DFT results

S at the Σ27 (115) symmetric tilt grain boundary (tilt axis [11̄0]) in fcc Cu, areal solute density 1/1.00 nm⁻² / r2SCAN (remark: not checked against measurements; the fracture surfaces are metastable) / E_seg^FS (substitutional site in bulk Cu → most stable site on either fracture surface, negative = bound): -2.80 eV